First-principles data

| crystal | symmetry | method | result |
|---|---|---|---|
| barium lead hafnium oxide (BaPbHf2O6) | P4/mmm | HSE | calculated direct band gap 4.862 eV |
| Fe5Co2Pd2Ni intermetallic | Amm2 | MACE-MPA-0 (machine-learned potential) | ΔHf 0.03 eV/atom |